compound & case & method & remark & log10 of the net rate per site in s⁻¹ at 150 °C, ignoring competing reactions & log10 of the net rate per site in s⁻¹ at 250 °C, ignoring competing reactions & log10 of the net rate per site in s⁻¹ at 350 °C, ignoring competing reactions \\
\hline
a-SiO2 (4.1 OH/nm²) & reaction [C5H13O2Si]* + Mo(PhEt)2 → [C5H13O2Si]Mo(PhEt)* + PhEt (Mo(PhEt)2 = bis(ethylbenzene)molybdenum) at a full inhibitor layer of trimethoxy(propyl)silane (bound by Si(nPr)(OMe)3 + H* → SiC5H13O2* + CH4O; 2.8 per nm²), 1.45 nm² periodic slab, gas held at 10 Pa & transition-state theory on optB88-vdW//r2SCAN+rVV10 & not checked against measurements; from a constrained structure, not a true saddle; one patch of a glass that a learned potential made; the slab has a lower form; with estimated vibrations & -24.9 & -20.5 & -17.5 \\